r²SCAN run on As1 Ga1 Na1 in C2/m, #12 finished: heat of formation = -0.51 eV per atom
GGA-PBEsol run on LuSF in R-3m (remark: without LO-TO splitting) finished: highest-frequency Γ mode without LO–TO splitting = 460 cm^-1
GGA-PBEsol run on Co1 La1 N1 Sn1 in P4/nmm, #129 finished: average DOS within approximately ±0.2 eV of the Fermi level = 0.775 states/eV per atom, spin polarization around the Fermi energy = -33.39 %, largest single-site spin moment (m_max) = 0.294 Bohr magnetons
optPBE-vdW run on Au2 Mn1 in C2/m, #12 finished: total magnetic moment per atom = 0.00 μB per atom [experimental value: Au2 Mn1 (I4/mmm): saturation moment per atom 1.16 μB (in a saturating field, field-induced ferromagnetic state, above 20 kOe)]
HSE06 run on Ni1 Sb2 Se6 in C2/m, #12 (remark: doubtful: it includes the strain energy of another functional's geometry) finished: heat of formation = -0.08 eV per atom
r²SCAN run on Co1 Fe4 Mn2 Ni5 in Pmm2, #25 finished: total magnetic moment per atom = 1.89 μB per atom
HSE06 run on CaLaSeS in P4mm finished: heat of formation = -2.21 eV per atom
LDA run on Cu6Se in R-3m (remark: doubtful: it includes the strain energy of another functional's geometry) finished: heat of formation = 0.16 eV per atom
r²SCAN run on Cu3 Ir1 Ta4 in Pmmm, #47, +2.25% uniaxial strain along [010] finished: unit-cell edge length a = 3.825 Å, cell parameter along the b axis = 4.055 Å, c-axis length = 7.787 Å, density ρ = 15.22 g/cm3, average nearest-neighbour interatomic distance = 2.725 Å, shortest Ir–neighbor distance in the first coordination shell = 2.743 Å
HSE06 run on Al1 As1 Hf2 Ni2 in I-42d, #122, +2% uniaxial strain along [001], other dimensions held finished: average nearest-neighbour interatomic distance = 2.539 Å, shortest As–neighbor distance in the first coordination shell = 2.532 Å, longest center-to-vertex distance in the As coordination polyhedron = 2.532 Å
DD-r²SCANH run on MgLi2SnS4 in I-42m finished: computed band-gap energy = 4.13 eV
GGA-PBEsol run on Ag6 Bi1 Pd3 Sn2 in P3m1, #156 finished: average DOS within approximately ±0.4 eV of the Fermi level = 0.314 states/eV per atom